First-principles data

- IrAuS4 (space group P2/m): r2SCAN+D3(BJ)-ATM+SOC formation energy per atom -0.4 eV/atom
- Li2NaTa3O9 (space group P-3m1): MACE-MPA-0 (machine-learned potential) (remark: without LO-TO splitting) maximum zone-center phonon frequency (no LO-TO splitting) 979 1/cm